Computed values

The (10-10) surface of CoNiW2P4 [P-3m1] (8.6 Å film) was studied in HSE06 hybrid DFT (remark: doubtful: it includes the strain energy of another functional's geometry), where its surface energy σ equals 2.20 J m⁻².
Within HSE06 hybrid DFT, the (110) elpasolite CrNaRb₂F₆ surface (8.9 Å film) is found to have a valence band maximum below the vacuum level of 6.89 eV.
A Zr atom occupying a Ta lattice site (site 3 of 4) in WTa [P1̄, triclinic] (1 in 16) was studied in MACE-MPA-0 (machine-learned potential), where its substitutional energy equals 0.79 eV.
Within r2SCAN meta-GGA, a W atom occupying a Fe lattice site in FeLa₂LiO₆ [R3̄, rhombohedral] (1 in 4) (remark: not the ground state) is found to have a M_tot per cell of 8 Bohr magnetons.
Within DFT (PBEsol), the (010) Al₆MoNb surface [C2/m, monoclinic] (5.8 Å film) is found to have a work function Φ of 4.45 eV.
Within r2SCAN meta-GGA, the (100) Bi₂MgSr₂ surface [Cmc2₁, orthorhombic] (4.9 Å film) is found to have a valence band maximum below the vacuum level of 3.88 eV.
Within GW (G0W0@r2SCAN), a Mn atom occupying an Ag lattice site in AgK₂As [Cmcm, orthorhombic] (25% Mn) is found to have a theoretical largest energy gap near the Fermi level of 0.690 eV and a theoretical ε(lowest unoccupied) − ε(highest occupied) of 0.415 eV.
ZrSnS4 [P21] was studied in HSE12, where its theoretical Eg^dir equals 1.908 eV.
Within DSH, a Cs atom occupying a Rb lattice site in CoKRb₂H₆ [Fm3̄m, cubic] (1 in 8) is found to have a theoretical largest energy gap near the Fermi level of 6.948 eV and a theoretical ε(lowest unoccupied) − ε(highest occupied) of 6.948 eV.
Bi₃Ga₂AlCd₃Te₃ [Cm, monoclinic] was studied in r2SCAN+SOC (remark: doubtful: it includes the strain energy of another functional's geometry), where its mixing energy relative to CdAlBiTe and CdGaBiTe in the R3m structure equals 1.478 meV per atom.
Within r2SCAN meta-GGA, La₈As₃NS₃ [R3̄m, rhombohedral] is found to have a density of electronic states g(E) within roughly 0.4 eV on either side of the Fermi level of 0.613 states/eV per atom.
Ru substituting for Al (site 2 of 2) in D022 TiAl3 [I4/mmm] (1 in 27) was studied in DFT (PBEsol), where its density of electronic states g(E) within roughly 0.4 eV on either side of the Fermi level equals 0.513 states/eV per atom.